DFT results

* Hf₂GeSiTe₂ in P4̄m2: phonons alone in r2SCAN, at 300 K mean free path of electrons at 300 K 17.7 nm
* SrPd₃In₂ in P6mm: phonons alone in PBEsol, at 300 K mean free path of electrons at 300 K 23.6 nm
* NiCuAl₃ in P3m1: phonons alone in PBEsol, at 300 K mean free path of electrons at 300 K 31.0 nm
* Zr₆CoSn₂ in P6̄2m: phonons alone in r2SCAN, at 300 K mean free path of electrons at 300 K 2.2 nm